Q: What does HSE06 on r2SCAN geometries give for an In atom (bonded to 6 O; to 5 O without the defect; 2.88 Å from the defect) at interstitial H (charge -1; as a hydroxyl; nearest metals Zn at 2.4 Å, Zn at 2.6 Å, In at 2.8 Å, In at 2.8 Å and In at 2.9 Å) in amorphous InGaZnO4 (remark: such values missed their lab check, which had only other elements; a learned potential made the glass; it may ionize in a larger cell; metals trap two of the electrons, and in HSE06 such forms are almost never as stable as charge +1; the sign means little, as η is near 1)?
A: The ¹¹⁵In quadrupole coupling C_Q (eQV_zz/h) is -273 MHz.